Calculated properties

When K4ZnAs2 [R-3m, No. 166] is calculated with DFT-PBEsol, the formation energy is -0.42 eV/atom.
We ran DFT-PBE on ordered In0.5Al0.5N [P3m1, No. 156] (remark: doubtful: it includes the strain energy of another functional's geometry) and found that its formation energy is -0.51 eV/atom.
When rhombohedral AgBiSe2 [R-3m, No. 166] is calculated with DFT (LDA) (remark: doubtful: it includes the strain energy of another functional's geometry), the formation energy is -0.24 eV/atom. In experiments on AgBiSe2 (P-3m1), the formation enthalpy is -94.1 kJ/mol (298 K, EMF).
When Y3Ag2Ir [P-3m1, No. 164] is calculated with revTPSS (remark: doubtful: it includes the strain energy of another functional's geometry), the formation energy is -0.47 eV/atom.
When VTiSi4 [F222] is calculated with DFT-PBEsol, the formation energy is -0.62 eV/atom.
We ran DFT (LDA) on CdSe [P6_3/mmc, No. 194] (remark: doubtful: it includes the strain energy of another functional's geometry) and found that its formation energy is -0.40 eV/atom. Measurements on CdSe (P63mc) find a formation enthalpy of -32.6 kcal/mol, or -0.707 eV/atom (300 K).
When CsO3Br [R3m] is calculated with DFT-PBE, the formation energy is -0.57 eV/atom. When it is measured, the formation enthalpy is -376 kJ/mol (hexagonal).
We ran DFT-PBEsol on K2PdBr4 [P4/mmm] and found that its formation energy is -1.29 eV/atom. Experimentally, it has a formation enthalpy of -938.1 kJ/mol (298 K).
We ran WC on TiAgAl2 [P-6m2] (remark: doubtful: it includes the strain energy of another functional's geometry) and found that its formation energy is -0.24 eV/atom.
When LaRuSi [P4/nmm, No. 129] is calculated with DFT-PBE (remark: doubtful: it includes the strain energy of another functional's geometry), the formation energy is -0.73 eV/atom.
We ran vdW-DF on MoPt [Pmma] and found that its formation energy is -0.30 eV/atom.
When NbV2B6 [R-3m, No. 166] is calculated with PET-OMAD-S (machine-learned potential), the formation energy is -0.76 eV/atom.
We ran DFT-r2SCAN on TiW3Al2C2 [P3m1, No. 156] and found that its formation energy is -0.27 eV/atom.
When GaBNP [P3m1] is calculated with DFT-PBEsol, the formation energy is -0.48 eV/atom.
We ran PET-OMat-S (machine-learned potential) on Li2CuSb [F-43m, No. 216] and found that its formation energy is -0.42 eV/atom.
When Cu2As [P4/nmm, No. 129] is calculated with DFT-PBE, the formation energy is 0.02 eV/atom.